Calculations on a film with its surfaces parallel to the (100) planes of CoFe₄ (t_film ≈ 11 Å, surface ∥ parent {211}_cubic, outermost Fe → Mn) with PBE yield a calculated E_gap of 0.00 eV.
Calculations on Al₃YO₆ [R3] with LDA yield a cell volume per atom of 9.3 A^3/atom.